{"formula": "BNH5Cl", "sg": "Cmc21, No. 36", "xc": "r2SCAN+rVV10", "theoretical smallest direct gap [eV]": 6.468}
{"formula": "Na4TeO5", "sg": "I4, No. 79", "xc": "LDA", "theoretical smallest direct gap [eV]": 1.977}
{"formula": "MgCl2", "case": "sheet, -0.5% in-plane biaxial strain", "xc": "GW (G0W0 from r2SCAN)", "remark": "doubtful", "theoretical smallest direct gap [eV]": 10.07}
{"formula": "ordered WTe1.25S0.75", "sg": "Cm, No. 8", "xc": "HSE", "theoretical smallest direct gap [eV]": 1.454}